HSE03 run on tetragonal PdPtS2 (I4122, tetragonal) (remark: doubtful: it includes the strain energy of another functional's geometry) finished: energy relative to the composition-weighted average of PtS and PdS in their P42/mmc forms = -0.351 meV atom⁻¹
TM run on orthorhombic PdPt3S4 (Fmmm, orthorhombic) finished: energy relative to the composition-weighted average of PtS and PdS in their P42/mmc forms = -0.758 meV atom⁻¹